Computed values

Mg6AgZn3 [P63mc]
functional: r2SCAN
energy width of the hyperbolic regime: 0.00 eV
chroma: 1
CIE L*: 94
colour coordinate a*: -1
b* color value (+ yellow, − blue): 1
smallest principal plasma frequency ħω_p: 4.63 eV

SrBeSi [P63/mmc]
functional: r2SCAN
increase in Raman shift of the highest-energy Raman-allowed mode under a linear compression of 1%: 19.2 1/cm